First-principles data

the gas-phase protolysis Sc(Me-amd)Cp2 + CH3OH → Sc(Me-amd)(CH3O)Cp + CpH, Me-amd: N,N'-dimethylacetamidinate
functional: PW6B95-D3(BJ)//ωB97X-D3(BJ)
remark: the same calculation in ωB97M-V missed its lab check on transition metals' reaction enthalpies
reaction enthalpy ΔH_r (298 K): 27.7 kJ mol⁻¹

gas-phase reaction Al(CH₃CH(CH₃)O)(CH₃)₂ + CH₃SH → Al(CH₃CH(CH₃)O)(CH₃S)(CH₃) + CH₄
functional: r2SCAN-D4//ωB97X-D3(BJ)
reaction enthalpy ΔH_r (298 K): -109.6 kJ mol⁻¹

gas-phase reaction TaF₅ + HBr → TaBrF₄ + HF
functional: CCSD(T)//ωB97X-D3(BJ)
remark: the same calculation in ωB97M-V missed its lab check on transition metals' reaction enthalpies
reaction enthalpy ΔH_r (298 K): 33.4 kJ mol⁻¹

gas-phase reaction TaBr₃Cl₂ + HCl → TaBr₂Cl₃ + HBr
functional: CCSD(T)//ωB97X-D3(BJ)
remark: the same calculation in ωB97M-V missed its lab check on transition metals' reaction enthalpies
reaction enthalpy ΔH_r (298 K): 1.0 kJ mol⁻¹

the gas-phase ligand exchange Sn(N(CH3)2)4 + BH3 → SnH(N(CH3)2)3 + BH2N(CH3)2
functional: PBE0-D3(BJ)//ωB97X-D3(BJ)
remark: not checked against measurements
reaction enthalpy ΔH_r (298 K): -170.9 kJ mol⁻¹

gas-phase conversion of MoOCl₃ to MoO(SiCl₃)Cl₂ via silylation by Si₂Cl₆ with release of SiCl₄
functional: PBE0-D3(BJ)//ωB97X-D3(BJ)
remark: not checked against measurements
reaction enthalpy ΔH_r (298 K): -26.6 kJ mol⁻¹

the gas-phase silylation Co(CH2CHCH2)(CO)3 + SiHCl3 → Co(SiCl3)(CO)3 + CH3CHCH2
functional: CCSD(T)//ωB97X-D3(BJ)
remark: not checked against measurements; a large T1 diagnostic; an atom bridges the metal and another atom in the product
reaction enthalpy ΔH_r (298 K): 35.9 kJ mol⁻¹

protolytic ligand substitution of IrCl₃(g) with CH₃CH(CH₃)OH(g) that produces Ir(CH₃CH(CH₃)O)Cl₂(g) and releases HCl(g)
functional: ωB97M-V//ωB97X-D3(BJ)
remark: this method missed its lab check on transition metals' reaction enthalpies; strong spin-orbit coupling is left out
reaction enthalpy ΔH_r (298 K): 7.7 kJ mol⁻¹
free enthalpy of reaction Δ_rG at 100 °C and 1 bar: 25.9 kJ mol⁻¹
free enthalpy of reaction Δ_rG at 200 °C and 1 bar: 31.4 kJ mol⁻¹
free enthalpy of reaction Δ_rG at 300 °C and 1 bar: 37.0 kJ mol⁻¹
free enthalpy of reaction Δ_rG at 400 °C and 1 bar: 42.5 kJ mol⁻¹

the gas-phase oxidative addition Rh(MeCp) + SiH4 → RhH(MeCp)(SiH3)
functional: ωB97M-V//ωB97X-D3(BJ)
remark: this method missed its lab check on transition metals' reaction enthalpies; a species has a lower isomer
reaction enthalpy ΔH_r (298 K): -160.7 kJ mol⁻¹
free enthalpy of reaction Δ_rG at 100 °C and 1 bar: -103.0 kJ mol⁻¹
free enthalpy of reaction Δ_rG at 200 °C and 1 bar: -87.2 kJ mol⁻¹
free enthalpy of reaction Δ_rG at 300 °C and 1 bar: -71.6 kJ mol⁻¹
free enthalpy of reaction Δ_rG at 400 °C and 1 bar: -56.1 kJ mol⁻¹

the gas-phase protolysis SnH2(CH3)2 + H2 → SnH3(CH3) + CH4
functional: r2SCAN-D4//ωB97X-D3(BJ)
reaction enthalpy ΔH_r (298 K): -34.3 kJ mol⁻¹

gas-phase reaction VOCl₃ + (CH₃)₃CNH₂ → VO((CH₃)₃CNH)Cl₂ + HCl
functional: CCSD(T)//ωB97X-D3(BJ)
remark: the same calculation in ωB97M-V missed its lab check on transition metals' reaction enthalpies
reaction enthalpy ΔH_r (298 K): -18.7 kJ mol⁻¹

gas-phase ligand exchange between WO₂(CH₃)Cl and Al(CH₃)₃ to form WO₂(CH₃)₂ and Al(CH₃)₂Cl
functional: PW6B95-D3(BJ)//ωB97X-D3(BJ)
remark: not checked against measurements
reaction enthalpy ΔH_r (298 K): -32.7 kJ mol⁻¹

gas-phase oxidative addition Rh(MeCp) + CH4 → RhH(MeCp)(CH3)
functional: ωB97M-V//ωB97X-D3(BJ)
remark: this method missed its lab check on transition metals' reaction enthalpies
reaction enthalpy ΔH_r (298 K): -51.2 kJ mol⁻¹
free enthalpy of reaction Δ_rG at 100 °C and 1 bar: 4.4 kJ mol⁻¹
free enthalpy of reaction Δ_rG at 200 °C and 1 bar: 19.5 kJ mol⁻¹
free enthalpy of reaction Δ_rG at 300 °C and 1 bar: 34.4 kJ mol⁻¹
free enthalpy of reaction Δ_rG at 400 °C and 1 bar: 49.0 kJ mol⁻¹

gas-phase oxidative addition Mo(CH2CHCH2)Cp(CO) + HCl → MoH(CH2CHCH2)CpCl(CO)
functional: PBE0-D3(BJ)//ωB97X-D3(BJ)
remark: the same calculation in ωB97M-V missed its lab check on transition metals' reaction enthalpies; a species has a lower, rearranged form; the path may end in a higher isomer of the product
reaction enthalpy ΔH_r (298 K): -129.1 kJ mol⁻¹

abstraction reaction ZrCl₄ + GeH₃ → ZrCl₃ + GeH₃Cl in the gas phase
functional: r2SCAN-D4//ωB97X-D3(BJ)
remark: the same calculation in ωB97M-V missed its lab check on transition metals' reaction enthalpies
reaction enthalpy ΔH_r (298 K): 80.5 kJ mol⁻¹

formation of MoO(OH)(SH)Br₂ from MoO₂Br₂ and H₂S via gas-phase addition
functional: r2SCAN-D4//ωB97X-D3(BJ)
remark: not checked against measurements
reaction enthalpy ΔH_r (298 K): 15.3 kJ mol⁻¹